According to r²SCAN, La3AlO6 in Cmc21 has a B_0 of 125 GPa.
According to r²SCAN, Sc2SbP in R-3m has a B_0 of 85 GPa.
At the r2SCAN+rVV10 level, PdY₃ in Pnma shows a B_0 of 55 GPa.
At the r2SCAN+rVV10 level, CuK₂Sb in Cmcm shows a B_0 of 21 GPa.
At the r²SCAN level, Zr₃AlN₂ in P6₃/mmc shows a B_0 of 177 GPa.
According to PBEsol, Ni₃Ti₂Si in P6₃/mmc has a B_0 of 203 GPa.
At the r2SCAN+U level, Ti₄FeMgO₁₀ in Amm2 shows a B_0 of 181 GPa.
At the r²SCAN level, V₃Ta₂C₄ in C2/m shows a B_0 of 265 GPa.
According to r²SCAN, Ru63Ir in Fmm2 has a B_0 of 341 GPa.
According to r²SCAN, Mg₂K₂Si₂O₇ in P-31m has a B_0 of 122 GPa.
At the r2SCAN+rVV10 level, Bi₂Sr₂S₅ in P-3m1 shows a B_0 of 40 GPa.
According to r2SCAN+U, MnGeO₄ in I4₁md has a B_0 of 250 GPa.